Compound	Space group	Case	Method	Result
Au2ClF3	C2	C2 order with 50% unlike pairs	PBEsol+D3	density of states N(E) averaged over approximately EF ± 0.4 eV 0.429 states/eV per atom
BiZn2Pd8	C2/m, monoclinic	-	r2SCAN meta-GGA	volume per atom 16 Å³ per atom